Calculated properties

thermal ALD of Ni on Ni(111) from Ni(dmap)2, then AlH3(N(CH3)3), doses: 10 Pa for 2 s then 100 Pa for 10 s, with 5 s purges, dmap: 1-dimethylamino-2-propoxide | a mean-field microkinetic model on r2SCAN+rVV10//rev-vdW-DF2 (worse than guessing on published processes) (remark: this model missed its lab check; the model has no sink for the precursor's carbon, so any that stays limits growth; the cycles deposit an excess of the co-reactant's metal, off the film's composition, with solid Al2O3 favoured; the co-reactant alone keeps depositing its own metal) | net growth per cycle (GPC) of Ni at 300 °C: 1.1 atoms/nm²
NiSi thermal ALD (Ni(acac)2 → SiH2I2) on Ni/Si-terminated NiSi(111), doses: 10 Pa for 2 s then 100 Pa for 10 s, with 5 s purges, acac: acetylacetonate | a mean-field microkinetic model on optB88-vdW//rev-vdW-DF2 (worse than guessing on published processes) (remark: this model missed its lab check; growth from the precursor alone may be false; the model has no sink for the precursor's carbon, so any that stays limits growth; some by-products' volatility is assumed; saturation is unsure, as dense layers rebuild the surface; no growth of NiSi, with solid C favoured; that may be false, as this functional puts deposition too far uphill) | net growth per cycle (GPC) of Ni at 200 °C: 0.015 atoms/nm² | net growth per cycle (GPC) of Si at 200 °C: 0.015 atoms/nm²